Calculated properties

According to r2SCAN meta-GGA, a Zn atom (neighbours O at 1.97, 2.04 and 2.12 Å; H at 1.58 Å; nearest metal Zn at 2.78 Å; 1.58 Å from the defect) at an O vacancy holding two H (charge 0; as two H on metals; the missing O was bonded to 1 Ga and 3 Zn; nearest metals Ga at 1.9 Å, Zn at 2.0 Å, Zn at 2.0 Å, Zn at 2.3 Å and Ga at 3.4 Å) in amorphous 1:3:6 indium-gallium-zinc oxide (remark: such values missed their lab check; a learned potential made the glass; the sign means little, as η is near 1) has a quadrupole coupling C_Q of ⁶⁷Zn of 34.4 MHz and a field-gradient asymmetry η of 0.87.